With r2SCAN shifted to the HSE06 gap, we obtain for Y2OS2 (P21/c) a refractive index at long wavelengths of 2.35, an electronic permittivity of 5.52, a refractive index at 589 nm of 2.45, a birefringence at long wavelengths of 0.063, a birefringence at 589 nm of 0.073 and a Abbe number of 19.
With r2SCAN+U shifted to the HSE06 gap, we obtain for the manganese protactinium neptunium oxide MnPaNpO6 (No. 15) a refractive index at long wavelengths of 2.07, an electronic permittivity of 4.30, a refractive index at 589 nm of 2.14, a birefringence at long wavelengths of 0.296, a birefringence at 589 nm of 0.323 and a Abbe number of 22.
With r2SCAN shifted to the HSE06 gap, we obtain for the barium aluminum nitride Ba3Al3N5 (No. 2) a refractive index at long wavelengths of 2.30, an electronic permittivity of 5.30, a refractive index at 589 nm of 2.41, a birefringence at long wavelengths of 0.137, a birefringence at 589 nm of 0.183 and a Abbe number of 14.
Calculations on Rb2MgCdF6 (Fm-3m) with r2SCAN shifted to the HSE06 gap yield a refractive index at long wavelengths of 1.48, an electronic permittivity of 2.18, a refractive index at 589 nm of 1.49, a Abbe number of 97, an onset of direct absorption at 1 per μm of 7.81 eV and a theoretical onset above band gap of 0.43 eV.
Calculations on C11H12ClNO4S (No. 2) with r2SCAN+rVV10 shifted to the HSE06 gap yield a refractive index at long wavelengths of 1.81, an electronic permittivity of 3.28, a refractive index at 589 nm of 1.88, a birefringence at long wavelengths of 0.431, a birefringence at 589 nm of 0.535 and a Abbe number of 15.
Calculations on K2PCl5 (No. 107) with r2SCAN+rVV10 shifted to the HSE06 gap yield a refractive index at long wavelengths of 1.86, an electronic permittivity of 3.45, a refractive index at 589 nm of 1.92, a birefringence at long wavelengths of 0.218, a birefringence at 589 nm of 0.265 and a Abbe number of 18.
Calculations on Bi2FeAlO6 (R3) with r2SCAN+U shifted to the HSE06 gap yield a refractive index at long wavelengths of 2.34, an electronic permittivity of 5.50, a refractive index at 589 nm of 2.44, a birefringence at long wavelengths of 0.066, a birefringence at 589 nm of 0.085 and a Abbe number of 18.
Calculations on the thallium bismuth cadmium chloride TlBiCdCl6 (No. 163) with r2SCAN shifted to the HSE06 gap + SOC yield a refractive index at long wavelengths of 1.99, an electronic permittivity of 3.94, a refractive index at 589 nm of 2.08, a birefringence at long wavelengths of 0.018, a birefringence at 589 nm of 0.018 and a Abbe number of 13.